DFT results

Within GGA-PBEsol, Nb4GaC3 (P63/mmc) is found to have a density of states within about 0.4 eV of the Fermi level of 0.305 states/eV per atom.
YInF6 (yttrium indium fluoride) (R-3) was studied in PET-MAD-S 1.6 (machine-learned potential), where its elastic constant C44 equals 26.59 GPa, its Poisson's ratio (Hill average) equals 0.024, its longitudinal speed of sound in a polycrystal equals 2.966 km/s, its transverse speed of sound in a polycrystal equals 2.071 km/s and its elastic Debye temperature equals 257.7 K.
Within r²SCAN, CuPdSn6 (R-3) is found to have a lowest optical phonon at the zone centre (negative if imaginary) of 41.68 cm⁻¹.
Within r²SCAN, HgZn4SeTe4 (P1) (+2.4% biaxial (001) strain at constant perpendicular cell length) is found to have a calculated band gap of 0.93 eV.
Within GGA-PBEsol, intermetallic Zr3Mo5 (Im-3m) is found to have a density of states within about 0.2 eV of the Fermi level of 1.202 states/eV per atom, a shear modulus (Hill average) of 36.43 GPa, a Young's modulus (Hill average) of 102.7 GPa, an elastic constant C11 of 277.7 GPa, an elastic constant C12 of 144.0 GPa and an elastic constant C44 of 23.68 GPa.
Within r²SCAN, Cu2InGaO4 (copper indium gallium oxide) (R-3m) is found to have a bulk modulus of 152 GPa.
Within EAM (force field), intermetallic AgCu3Au3 (I4mm) is found to have a volume of 14.9 Å³/atom.
Within HSE, Ti2PdNiSi4 (titanium palladium nickel silicide) (Pm) (-1.2% [010] uniaxial strain) is found to have a density of states within about 0.2 eV of the Fermi level of 0.243 states/eV per atom.